PBEsol gives Fe4VS4 (I4/m) a computed band gap of 0.00 eV.
r²SCAN+D3(BJ)-ATM+SOC predicts that a nanosheet of MgCaSbI (R-3m) (2 layers) has a computed band gap of 1.68 eV.
HSE06 gives a (100)-oriented CoFeTa4 surface (I422) (12.1 Å film) a computed band gap of 0.00 eV.
HSE06 gives CoMgNa2F6 (R3) a computed band gap of 5.20 eV.
vdW-DF gives In2Sb4Te9 (Cm) a computed band gap of 0.15 eV.
r²SCAN+rVV10 predicts that GeO2 (Pnma) has a computed band gap of 3.77 eV. Measurements on GeO2 (rutile, P42/mnm) find an optical gap of 5.35 eV (direct-allowed transition).
HISS gives a nanosheet of VHf3S2Se6 (Cm) (2 layers) a computed band gap of 0.00 eV.
HSE06 gives the (10-10) surface of AuCrTe2 (R-3m) (3.4 Å film) a computed band gap of 0.00 eV.
HSE06 predicts that the (100) surface of CuGa2AsTe2 (I-4m2) (8.3 Å film) has a computed band gap of 0.70 eV.
TM gives ordered AuAl0.5Ga0.5GeSe4 (C2) a computed band gap of 1.05 eV.
HSE06 predicts that a (110)-oriented Ba2CdAsBi surface (Cmc21) (13.7 Å film) has a computed band gap of 0.85 eV.
r²SCAN+rVV10 gives Ni8Pt2FeMn (C2/m) a computed band gap of 0.00 eV.
SCAN+rVV10 predicts that TiSe3 (P21/m) has a computed band gap of 0.16 eV.
r2SCAN predicts that Ta2LuLaN4O2 (Fmm2) has a computed band gap of 1.38 eV.
B1WC gives Sn2Cd2AgCu3Se8 (C2) a computed band gap of 0.55 eV.
HSE06 predicts that ordered Cs1.5K0.5NaAs (C2/m) has a computed band gap of 0.55 eV.
r2SCAN predicts that Zn2PtTi5 (I4/mmm) has a computed band gap of 0.00 eV.
HISS gives a slab cut parallel to the (100) plane of BiHfMg (about 11 Å thick ({110} on the underlying tetragonal axes), with Al for the outermost Mg) a computed band gap of 0.00 eV.
HSE06 gives the (100) surface of Pd7Cu5 (C2/m) (10.8 Å film) a computed band gap of 0.00 eV.
HISS predicts that a (100)-oriented In2ZnGeN4 surface (I-42m) (4.8 Å film) has a computed band gap of 0.23 eV.
PBEsol+DMFT gives GaMn2B2 (Cmmm) a computed band gap of 0.00 eV.
HSE06 gives a (010)-oriented ordered Mg0.5Zn0.5Se0.75Te0.25 surface (Cm) (8.3 Å film) a computed band gap of 3.16 eV.
HSE06 predicts that a (001)-oriented Cu4Au5 surface (I4/mmm) (5.5 Å film) has a computed band gap of 0.00 eV.
PBEsol predicts that ordered Ca2Zn0.5Cd0.5N2 (Cmmm) has a computed band gap of 0.32 eV.